Computed values

When a Zn atom (bonded to 4 O at 1.91 to 2.05 Å) in amorphous oxide of Ga and Zn in the atomic ratio 2:1 (no defects, quench #8) is calculated with r2SCAN with semicore states (remark: such values missed their lab check; a learned potential made the glass; the sign means little, as η is near 1), the ⁶⁷Zn NQCC (C_Q) is -19.7 MHz.
When an As dangling bond (backed by one Al, one Ga and one In) near the interface of Al2O3 on As-terminated In0.5Ga0.5As(001) (1.1 Å into the In0.5Ga0.5As from interface 1, the upper As-terminated (001) face of In0.5Ga0.5As against Al2O3, total charge 0, reaction: among the atoms of As-H + HF, a step that breaks As-H, Al-O and F-H and forms As-As, O-Al, O-Al, Al-O, Al-O and H-H) is calculated with r2SCAN + harmonic transition-state theory (remark: one path at one site in one model; a more direct path may be much lower; an end point may not be fully relaxed; may include a change elsewhere in the stack; only H's modes are counted, with one too many at the saddle; no tunnelling; not checked against measurements), the kinetic isotope effect on the reverse rate constant, k_H/k_D, at 125 °C is 2.0 and the kinetic isotope effect on the reverse rate constant, k_H/k_D, at 400 °C is 1.6.
When the Pb(Ga) defect in GaN (charge 0, spin 1/2, about C3v symmetry, nucleus: Ga with 4 N at 1.95 to 1.96 Å, 2.92 Å from the atom with the most spin) is calculated with DD-PBE0 on HSE06 geometries, the ⁶⁹Ga quadrupole coupling constant is 5.13 MHz and the Voronoi atomic spin population ρ is 0.002 electrons.
We ran optB88-vdW//rev-vdW-DF2 on the elementary step H2O* → OH* + H* on I-covered Mo(321) with 6.3 preadsorbed I atoms per nm² (supercell area of 1.11 nm²) (remark: the same calculation in rev-vdW-DF2 missed its lab check on clean surfaces' barriers; any barrier to entering the layer is left out) and found that its E_a,app (from the gas-phase reactant) is -0.17 eV.